Calculated properties

* MoCd7As16 in I222, (010) surface: r²SCAN+rVV10 surface energy 0.59 J/m2
* ScRu2Si2 in I4/mmm: r²SCAN+rVV10 volume per atom 15.6 Å3/atom